Simulation summary

compound	method	remark	trans-sheet penetration energy barrier measured from the as-landed position [eV]
one Rh atom on a free-standing pristine HfS2 monolayer with the octahedral 1T structure	HSE06+rVV10 on r2SCAN+rVV10 geometries	not checked against measurements	2.47